{"compound": "reaction Ru(Me-amd)2(CO)2* → Ru(Me-amd)2(CO)* + CO* on Ru(10-15) precovered with 1.8 Me-amd per nm²", "system": "1.69 nm² cell, Me-amd: N,N'-dimethylacetamidinate", "method": "harmonic transition-state theory on RPBE//rev-vdW-DF2", "remark": "any barrier to entering the layer is left out; may be too fast, as any rise to the separated fragments isn't counted", "log10 of the reactive uptake coefficient at 300 °C, excluding site blocking by the layer": -28.1}
{"compound": "SiH(CH3)3(a) → Si(CH3)3(a) + H(a) on the Mo(110) surface with a preadsorbed iodine density of 5.3 atoms/nm²", "system": "1.12 nm² cell", "method": "harmonic transition-state theory on RPBE//rev-vdW-DF2", "remark": "any barrier to entering the layer is left out; may be too fast, as any rise to the separated fragments isn't counted", "log10 of the reactive uptake coefficient at 300 °C, excluding site blocking by the layer": -22.1}
{"compound": "Si3H8(ads) → SiH3SiHSiH3(ads) + H(ads) on NiSi2(111) (Si termination, Ni precoverage 15.6 nm⁻²)", "system": "1.15 nm² cell", "method": "harmonic transition-state theory on optB88-vdW//rev-vdW-DF2", "remark": "the same calculation in rev-vdW-DF2 missed its lab check on clean surfaces' barriers; the barrier may be far too high, as the path may not begin at the reactant's lowest pose", "log10 of the reaction probability per gas-surface collision at 300 °C": 0.0}
{"compound": "SiH3Cl(ads) → SiH2Cl(ads) + H(ads) on Si-terminated TaSi2(10-12), CH3-precovered at 7.9 nm⁻²", "system": "1.53 nm² cell", "method": "harmonic transition-state theory on r²SCAN+rVV10//rev-vdW-DF2", "remark": "the same calculation in rev-vdW-DF2 missed its lab check on clean surfaces' barriers; the layer has a lower arrangement that the search missed; the surface itself rearranges; any barrier to entering the layer is left out", "log10 of the reactive uptake coefficient at 300 °C, excluding site blocking by the layer": -0.8}
{"compound": "MoBr4(ads) → MoBr3(ads) + Br(ads) on Mo3Si(110) (Si termination, Cl precoverage 7.4 nm⁻²)", "system": "1.35 nm² cell", "method": "harmonic transition-state theory on rev-vdW-DF2", "remark": "this method missed its lab check on clean surfaces' barriers; the layer rearranges into a higher form than its reference, and a lower one may exist; any barrier to entering the layer is left out; may be too fast, as any rise to the separated fragments isn't counted", "log10 of the reactive uptake coefficient at 300 °C, excluding site blocking by the layer": -1.7}
{"compound": "reaction Rh(cod)(Cp)* → Rh(cyclo[CCHCHCHCH])(cod)* + H* on Rh(211) precovered with 7.9 NH per nm²", "system": "1.78 nm² cell, cod: 1,5-cyclooctadiene", "method": "harmonic transition-state theory on RPBE//rev-vdW-DF2", "remark": "may be too fast, as any rise to the separated fragments isn't counted", "log10 of the reactive uptake coefficient at 300 °C, excluding site blocking by the layer": -19.0}
{"compound": "NbCl5(ads) → NbCl4(ads) + Cl(ads) on Si-terminated NbSi2(10-12), CH3-precovered at 6.5 nm⁻²", "system": "1.53 nm² cell", "method": "harmonic transition-state theory on optB88-vdW//rev-vdW-DF2", "remark": "the same calculation in rev-vdW-DF2 missed its lab check on clean surfaces' barriers; the surface itself rearranges; the layer rearranges into a higher form than its reference, and a lower one may exist; may include a further rebuilding of the surface; getting through the layer probably has a higher barrier; may be too fast, as any rise to the separated fragments isn't counted", "log10 of the reactive uptake coefficient at 300 °C, excluding site blocking by the layer": -7.8}
{"compound": "reaction Co(iPr-amd)2* → Co(iPr-amd)* + iPr-amd* on Si-terminated CoSi2(111) precovered with 6.1 Co per nm²", "system": "1.49 nm² cell, iPr-amd: N,N'-diisopropylacetamidinate", "method": "harmonic transition-state theory on RPBE//rev-vdW-DF2", "remark": "DFT didn't follow the whole path; may be too fast, as any rise to the separated fragments isn't counted; may be bound too weakly, as this method favours another spin", "log10 of the reaction probability per gas-surface collision at 300 °C": -12.7}
{"compound": "the reaction Rh(CH2CHCH2)(CO)2* → Rh(CH2CCH2)(CO)2* + H* on Si-terminated MnP-type RhSi(011) (axes b < a < c) precovered with 7.6 CH3 per nm²", "system": "1.58 nm² cell", "method": "harmonic transition-state theory on r²SCAN+rVV10//rev-vdW-DF2", "remark": "the same calculation in rev-vdW-DF2 missed its lab check on clean surfaces' barriers; the barrier may be far too high, as the path may not begin at the reactant's lowest pose; the layer rearranges into a higher form than its reference, and a lower one may exist; the search may have missed a lower arrangement of the layer; the barrier may be too low, as DFT didn't follow the whole path; may be too fast, as any rise to the separated fragments isn't counted", "log10 of the reactive uptake coefficient at 300 °C, excluding site blocking by the layer": -15.6}
{"compound": "the reaction TiBr4* → TiBr3* + Br* on Si-terminated C54-TiSi2(111) precovered with 5.9 I per nm²", "system": "1.36 nm² cell", "method": "harmonic transition-state theory on rev-vdW-DF2", "remark": "this method missed its lab check on clean surfaces' barriers; the layer has a lower arrangement that the search missed; the layer rearranges into a higher form than its reference, and a lower one may exist; any barrier to entering the layer is left out; only an estimate, as no saddle converged; may be too fast, as any rise to the separated fragments isn't counted", "log10 of the reactive uptake coefficient at 300 °C, excluding site blocking by the layer": -3.2}
{"compound": "AlH(CH3)2(ads) → Al(CH3)2(ads) + H(ads) on Al3Ti(110) (Al termination, F precoverage 15.0 nm⁻²)", "system": "1.4 nm² cell", "method": "harmonic transition-state theory on RPBE//rev-vdW-DF2", "remark": "the layer has a lower arrangement that the search missed; the saddle has no imaginary mode on a rigid slab; the surface itself rearranges; may include a further rebuilding of the surface; any barrier to entering the layer is left out", "log10 of the reactive uptake coefficient at 300 °C, excluding site blocking by the layer": -6.7}
{"compound": "reaction Si2Cl6* → 2 SiCl3* on Ni/Si-terminated NiSi(111) precovered with 1.9 dmap per nm²", "system": "1.54 nm² cell, dmap: 1-dimethylamino-2-propoxide", "method": "harmonic transition-state theory on RPBE//rev-vdW-DF2", "remark": "the layer has a lower arrangement that the search missed; only an estimate, as no saddle converged; may be too fast, as any rise to the separated fragments isn't counted", "log10 of the reactive uptake coefficient at 300 °C, excluding site blocking by the layer": -28.1}
{"compound": "reaction Al(C2H5)3* → Al(C2H5)2* + C2H5* on Al-terminated θ-CuAl2(001) precovered with 1.1 iPr-amd per nm²", "system": "1.83 nm² cell, iPr-amd: N,N'-diisopropylacetamidinate", "method": "harmonic transition-state theory on optB88-vdW//rev-vdW-DF2", "remark": "the same calculation in rev-vdW-DF2 missed its lab check on clean surfaces' barriers; no saddle was found on the path; may be too fast, as any rise to the separated fragments isn't counted", "log10 of the reactive uptake coefficient at 300 °C, excluding site blocking by the layer": 0.0}
{"compound": "the reaction SiCl4* → SiCl3* + Cl* on Ni-terminated δ-Ni2Si(100) (axes b < a < c) precovered with 2.9 PF3 per nm²", "system": "1.05 nm² cell", "method": "harmonic transition-state theory on optB88-vdW//rev-vdW-DF2", "remark": "the same calculation in rev-vdW-DF2 missed its lab check on clean surfaces' barriers; the layer rearranges into a higher form than its reference, and a lower one may exist; any barrier to entering the layer is left out; the saddle is mainly another motion than the bond's breaking", "log10 of the reactive uptake coefficient at 300 °C, excluding site blocking by the layer": -1.4}
{"compound": "dissociation of adsorbed H2 into 2 adsorbed H on Si-terminated tetragonal MoSi2(112) precovered with Cl at 8.1 atoms/nm²", "system": "1.24 nm² cell", "method": "harmonic transition-state theory on RPBE//rev-vdW-DF2", "remark": "the layer has a lower arrangement that the search missed; the surface itself rearranges; counts from the reactant's rearranged layer; may include a further rebuilding of the surface; DFT didn't follow the whole path", "log10 of the reactive uptake coefficient at 300 °C, excluding site blocking by the layer": -12.2}
{"compound": "reaction AlH3(N(CH3)3)* → AlH2(N(CH3)3)* + H* on Al/Rh-terminated RhAl(110) precovered with 15.8 Al per nm²", "system": "1.01 nm² cell", "method": "harmonic transition-state theory on optB88-vdW//rev-vdW-DF2", "remark": "the same calculation in rev-vdW-DF2 missed its lab check on clean surfaces' barriers; the barrier may be too high, as the path starts above the reactants' lowest state; the surface itself rearranges; may be too fast, as any rise to the separated fragments isn't counted", "log10 of the reaction probability per gas-surface collision at 300 °C": 0.0}
{"compound": "the reaction AlH(CH3)2* → Al(CH3)2* + H* on Al/Ni-terminated NiAl(110) precovered with 2.4 acac per nm²", "system": "1.64 nm² cell, acac: acetylacetonate", "method": "harmonic transition-state theory on rev-vdW-DF2", "remark": "this method missed its lab check on clean surfaces' barriers", "log10 of the reactive uptake coefficient at 300 °C, excluding site blocking by the layer": 0.0}
{"compound": "splitting of adsorbed SiFI3 into adsorbed SiI3 and one fluorine adatom on the silicon-terminated (210) face of HfSi (axis lengths b < c < a)", "method": "harmonic transition-state theory on r²SCAN+rVV10//rev-vdW-DF2", "remark": "the same calculation in rev-vdW-DF2 missed its lab check on barriers; it probably has a faster way to split", "log10 of the reaction probability per gas-surface collision at 300 °C": 0.0}
{"compound": "the reaction SiCl4* → SiCl3* + Cl* on Co/Si-terminated CoSi(100) precovered with 3.2 Me-amd per nm²", "system": "1.56 nm² cell, Me-amd: N,N'-dimethylacetamidinate", "method": "harmonic transition-state theory on r²SCAN+rVV10//rev-vdW-DF2", "remark": "the same calculation in rev-vdW-DF2 missed its lab check on clean surfaces' barriers; the layer has a lower arrangement that the search missed; the barrier may be too low, as DFT didn't follow the whole path; a lower path may have been missed; any barrier to entering the layer is left out; the slab's lower magnetic state isn't used; may be too fast, as any rise to the separated fragments isn't counted", "log10 of the reactive uptake coefficient at 300 °C, excluding site blocking by the layer": -3.4}
{"compound": "HBr(ad) → Br(ad) + H(ad) on the Si-terminated tetragonal WSi2(112) slab pre-dosed with 6.4 Br per nm²", "system": "1.24 nm² cell", "method": "harmonic transition-state theory on RPBE//rev-vdW-DF2", "remark": "the layer has a lower arrangement that the search missed; the surface itself rearranges", "log10 of the reactive uptake coefficient at 300 °C, excluding site blocking by the layer": -11.1}
{"compound": "H2* → 2 H* on O-precovered Ir(211) (9.1 O/nm²)", "system": "1.09 nm² cell", "method": "harmonic transition-state theory on r²SCAN+rVV10//rev-vdW-DF2", "remark": "the same calculation in rev-vdW-DF2 missed its lab check on clean surfaces' barriers; the layer has a lower arrangement that the search missed; the search may have missed a lower arrangement of the layer; the saddle is mainly another motion than the bond's breaking", "log10 of the reactive uptake coefficient at 300 °C, excluding site blocking by the layer": -0.1}
{"compound": "the reaction ScCp2Cl* → ScCp2* + Cl* on Al/Sc-terminated Al3Sc(111) precovered with 2.5 (Cp) per nm²", "system": "2.03 nm² cell", "method": "harmonic transition-state theory on rev-vdW-DF2", "remark": "this method missed its lab check on clean surfaces' barriers; the surface itself rearranges; any barrier to entering the layer is left out; may be too fast, as any rise to the separated fragments isn't counted", "log10 of the reactive uptake coefficient at 300 °C, excluding site blocking by the layer": -4.3}
{"compound": "reaction Ru(acac)2(CO)2* → Ru(acac)(CO)2* + acac* on Al-terminated RuAl(100) precovered with 1.9 CH3CH(CH2)CH3 per nm²", "system": "1.61 nm² cell, acac: acetylacetonate", "method": "harmonic transition-state theory on optB88-vdW//rev-vdW-DF2", "remark": "the same calculation in rev-vdW-DF2 missed its lab check on clean surfaces' barriers; any barrier to entering the layer is left out; may be too fast, as any rise to the separated fragments isn't counted", "log10 of the reactive uptake coefficient at 300 °C, excluding site blocking by the layer": 0.0}